DFT results

Within r²SCAN+rVV10, the band of the bend of OH bonded to Si (mixed with the bend of NH bonded to two Si; motion of the slab's own bonds; 9 modes per cell) on β-Si3N4(0001) with surface densities of 6.0 nm⁻² for OH and 6.0 nm⁻² for NH (1.5 nm² cell) is found to have a portion of the band attributable to the stated motion of 66 %.
Within PBEsol, wurtzite AlN co-doped with Zn (4.17% of cation sites) and Zr (4.17% of cation sites) (stress-free, one quasi-random Al44Zn2Zr2N48 cell) (remark: the same calculation in r2SCAN+rVV10 missed its lab check) is found to have an ion-clamped dielectric constant perpendicular to c of 4.80 and an electronic dielectric constant along [0001] of 5.07.
Within r²SCAN+rVV10, a shorted capacitor of tetragonal (P4mm) PbTiO3 (001) between IrO2-ended SrIrO3(001) electrodes (17 cation planes thick, ending in PbO, cubic perovskite SrIrO3 strained to fit the film, abrupt single-domain model, at the interface that the polarization points toward) (remark: not checked against measurements) is found to have a height of the first electrode layer above the film's outermost cations of 1.66 Å, a vertical buckling in the electrode's terminating layer at the interface of 0.28 Å, an area-normalized Bader charge of the adjacent half-electrode of -2.80 e/nm², an average Bader charge of the film's outermost O atoms of -1.13 e and a maximum vertical offset Δz of the film's O from its outermost cations (positive toward the electrode) of -0.29 Å.
Cl adlayer on the W(110) surface (1.14 nm² cell) was studied in optB88-vdW//rev-vdW-DF2 (remark: at best metastable in rev-vdW-DF2; lies above a mixture of thinner and denser layers in rev-vdW-DF2), where its E_form per adsorbate (mean, 13.2 nm⁻², Cl2(g) reference) equals -1.81 eV.
Within DD-PBE0 on HSE06 geometries, Zn on Ga's site in β-Ga2O3 (space group C2/m) (charge +1, spin 1, on the Ga site with 4 O at a mean 1.84 Å, about Cs symmetry, nucleus: Zn with 4 O at 1.85 to 2.01 Å, part of the defect, 2.01 Å from the atom with the most spin) is found to have a ⁶⁷Zn quadrupolar coupling constant CQ of -33.1 MHz and a net unpaired spin inside the atomic Voronoi polyhedron of 0.005 electrons.
Mg+Sn co-substituted AlN in the zinc blende structure (cation site fractions: Mg 12.5%, Sn 12.5%) (stress-free, one quasi-random Al36Mg6Sn6N48 cell) was studied in r2SCAN (remark: not checked against measurements), where its ΔE relative to wurtzite equals 18.2 meV per formula unit.
SF4 adsorbed on Ru(0001), with a quarter layer of O in hcp hollows (2×2) (coverage 0.99 per nm², intact) was studied in r²SCAN+rVV10 (remark: at best metastable, as a reacted form is lower in r2SCAN+rVV10; a bond of the surface opens), where its shortest S(adsorbate)-Ru(surface) bond length equals 2.35 Å, its shortest F(adsorbate)-Ru(surface) bond length equals 2.19 Å and its largest change in S-F bond length on adsorption equals 0.180 Å.
Within PBEsol on r²SCAN+rVV10 geometries, Mg-for-Al substitution at the (10-10) 180° domain wall of wurtzite-structure AlN (the zigzag inversion boundary IDB*, at -2% biaxial strain across the polar axis, charge -1, one defect per 92 Å² of wall, wall moving held flat) (remark: not checked against measurements) is found to have an Eb of the pristine domain wall (same wall area) of 3.561 eV.